compound; space group; system; functional; remark; result
Ca₃PdCu; No. 11; (010) surface, thickness t = 6.3 Å; optB88-vdW; -; γ_surf 1.0 J m-2
LiLuTe₂; No. 164; (112̄0) surface, thickness t = 6.3 Å; HSEsol; -; E_vac − E_CBM 3.5 eV
Ti₂PtGe₂; No. 127; -; PET-MAD-S 1.6 (machine-learned potential); -; "C44 81.08 GPa; largest normal-mode wavenumber at the simulation cell's Brillouin-zone center 302.8 cm⁻¹; Voigt-Reuss-Hill Poisson ratio ν_VRH 0.294; longitudinal wave velocity of the polycrystalline aggregate 5.027 km/s; vt (polycrystal) 2.716 km/s; ΘD (elastic) 359.2 K"
Ta₂Ru₃IrAl₂; No. 99; (110) surface, thickness t = 8.7 Å; HISS; doubtful: it includes the strain energy of another functional's geometry; γ_surf 2.4 J m-2
La₆NbO₁₂; No. 148; (112̄0) surface, thickness t = 10.2 Å; HSE; -; D(E) averaged from about 0.2 eV below to about 0.2 eV above EF 0.587 states/eV per atom
Pd6S; P-31c; Sn substituting for Pd, 1 in 36; HSE; doubtful: it includes the strain energy of another functional's geometry; substitutional energy -1.0 eV
Ca₃BPO₃; No. 194; neutral P-on-B antisite defect, 48 atoms per supercell, pure elements as reference; SOGGA; doubtful: it includes the strain energy of another functional's geometry; defect formation enthalpy ΔHf 1.6 eV
Pt₄Ag₂Se₅S; No. 8; -; TPSS; doubtful: it includes the strain energy of another functional's geometry; E_f -0.2 eV per atom
yttrium arsenate; No. 180; -; r²SCAN; -; E_f -2.4 eV per atom
Sc₆Sb₃AsSe₂; No. 12; (010) surface, thickness t = 11.8 Å; HSE; -; WF 3.6 eV
FeMnAl2; P4/mmm; Pt substituting for Fe, 1 in 8; GGA-PBEsol; -; substitutional energy -1.4 eV
Zr₂Ti₃Si₄; No. 14; In atom occupying a Si lattice site (next to 1 Si, 5 Ti and 3 Zr), substitution level 1/16; HSE12; -; D(E) averaged from about 0.4 eV below to about 0.4 eV above EF 0.421 states/eV per atom
ordered PbS₀.₁₂₅Se₀.₈₇₅; No. 47; neutral Pb-site vacancy (site 4 of 4), 32-atom supercell; GGA-PBEsol; doubtful: the moment doesn't fit the electron count, so bands are partly filled on this k-mesh; "net spin magnetization integrated over the cell 0.529 Bohr magnetons; maximum spin magnetic moment on a single atom 0.055 Bohr magnetons"
MnFeCo₂Ni₄; No. 123; Pt atom occupying a Co lattice site (next to 4 Mn and 8 Ni), substitution level 1/8; MS0; doubtful: it includes the strain energy of another functional's geometry; substitutional energy -0.7 eV
ScZr4Se8; R-3m; neutral Zr vacancy (site 2 of 2), 26-atom cell; DFT-LDA; -; D(E) averaged from about 0.4 eV below to about 0.4 eV above EF 0.409 states/eV per atom
Sc4Mo4B3C3; P-1; -; HSE; -; "D(E) averaged from about 0.4 eV below to about 0.4 eV above EF 0.356 states/eV per atom; Sc₂Mo₂C₃–Sc₂Mo₂B₃ mixing energy (C2/m endmembers as reference) 13.53 meV per atom"
GaAl₇As₄Sb₄; No. 160; neutral Ga-on-Sb antisite defect (site 1 of 4), 48 atoms per supercell, pure elements as reference; SOGGA; doubtful: it includes the strain energy of another functional's geometry; defect formation enthalpy ΔHf 1.6 eV
HfNiGa; P-62m; Zn substituting for Ga, 1 in 9; r²SCAN+SOC; doubtful: it includes the strain energy of another functional's geometry; substitutional energy 0.6 eV
ordered Ba₀.₅Sr₀.₅Al; No. 63; (110) surface, thickness t = 8.8 Å; HSE; -; WF 2.7 eV
Li₃BrI₂; No. 44; (010) surface, thickness t = 13.1 Å; GGA-PBEsol; -; γ_surf 0.2 J m-2
Y₂Sc₃InN₆; No. 99; -; DFT-LDA; -; calculated E_LUMO − E_HOMO 0.101 eV
CsSrBi; P4/nmm; -; GGA-PBEsol; -; "GH 7.37 GPa; polycrystalline Young's modulus (Hill) 18.97 GPa; C11 28.51 GPa; C12 4.78 GPa; C13 10.58 GPa"
Ti2Se3; R-3c; (10-11) surface, 10.3 Å film; DFT-LDA; -; WF 5.1 eV
Ta₃V₂N₅; No. 187; -; PBEsol+DMFT; -; "maximum long-time d-shell magnetic moment in the paramagnetic phase 0.000 Bohr magnetons; largest unscreened (instantaneous) d-shell local moment 1.681 Bohr magnetons"